CsMoO3F (space group P-421m), (201) surface by r²SCAN+rVV10 => surface energy 0.5 J/m²
Mo3N4 (space group Pbcm) by DFT-r2SCAN => formation energy -0.5 eV per atom
BaFe2Ge2 (space group I4/mmm), (001) surface by DFT-r2SCAN => work function 1.3 eV
Zr5B3 (space group Cmcm) by DFT-r2SCAN (remark: the magnetic order is undecided) => largest atomic moment 0.09 μB, magnetisation 0.05 T, size of the spin polarisation at Fermi level 9 %
MnRuO4 (space group I4_1md) by r²SCANh => computed band gap 0.8 eV
Cu2Ta2Se5 (space group Cmcm) by r²SCAN+rVV10 => formation energy -0.6 eV per atom
CaGaAlSe4 (space group P4/nbm) by r²SCAN+rVV10 => density 4.34 g/cm³, energy above competing phases 13 meV/atom, cohesive energy 4.10 eV/atom
Fe5CoP3 (space group Amm2) by DFT-r2SCAN => bulk modulus 224 GPa
Ba2MnAlN3 (space group P-1) by DFT-r2SCAN => density 5.43 g/cm³, energy above competing phases 157 meV/atom, cohesive energy 4.47 eV/atom
(11-22) NaBaTaReO6 surface (space group P6_3mc) by DFT-r2SCAN => surface energy 1.3 J/m²
NbCO4 (space group R-3) by r²SCAN+rVV10 => formation energy -2.2 eV per atom
Ba3SrTi2Re2O12 (space group Pn-3m) by r²SCANh => largest atomic moment 1.31 μB, magnetisation 0.00 T, lead of parallel spins over the best other order -143 meV per magnetic atom
(101) IrAlSi surface (space group Pnma) by DFT-r2SCAN => work function 4.0 eV
ZrTaB2 (space group P2_1/m), treated as non-magnetic by DFT-r2SCAN => volume 12 Å³ per atom
AgPtAuO2 (space group P2/m) by DFT-r2SCAN => volume 16 Å³ per atom
Hf2Mn4Al3C3 (space group Cmcm) by DFT-r2SCAN => largest atomic moment 2.22 μB, magnetisation 0.00 T, size of the spin polarisation at Fermi level 0.00 %, lead of parallel spins over the best other order -42 meV per magnetic atom
beta-zinc molybdate by AFQMC on cohesion (with the RPA's size correction) => cohesive energy by AFQMC 5.04 eV per atom, share of the cohesive energy that comes from correlation 56 %
Nb4Si (space group P4bm) by DFT-r2SCAN => density 7.74 g/cm³, energy above competing phases 83 meV/atom, cohesive energy 6.39 eV/atom, states at Fermi level 0.85 per eV per atom; vs measured: Nb4Si (phase not stated): density 8.01 g/cm³ (pycnometric)
LaTiSbS6 (space group P2_1/m), treated as non-magnetic by r²SCAN+rVV10 => formation energy -1.2 eV per atom
PdSnS3 (space group Pbam) by r²SCAN+rVV10 => formation energy -0.4 eV per atom
InV5O12 (space group C2/c) by r²SCAN+U => magnetic moment 0.0 μB per atom
TeSO6 (space group P-1) by r²SCAN+U+rVV10 => computed least direct gap 2.45 eV
LiAg2VO4 (space group P-1) by DFT-r2SCAN => formation energy -1.7 eV per atom
BiCuO2 (space group R-3m) by r²SCAN+rVV10 => bulk modulus 113 GPa